First-principles data

crystal	symmetry	theory	density of states within about 0.2 eV of the Fermi level [states/eV per atom]
PdPtCl6	R-3	rev-vdW-DF2	0.885
Nb4Au	I4/m	r2SCAN+SOC	0.903